Computed values

We ran GGA-PBEsol on CeLaZn4 intermetallic (Imm2) (ε_biax = +1.5% in the (001) plane) and found that its magnetic moment is 0.06 Bohr magnetons per atom.

We ran GGA-PBEsol on lead zinc nitride (PbZn2N2) (P-3m1) (remark: without LO-TO splitting) and found that its ω_max(Γ) is 360 cm^-1.

We ran PBE0 on BaCaTi2O6 (Fm-3m) (+1.5% biaxial strain in the (111) plane) and found that its calculated minimum vertical band gap is 3.841 eV.

We ran mBJ on GeSi2O6 (C2) (remark: doubtful) and found that its hole eff. mass (directional harmonic avg.) is 4.088 mₑ.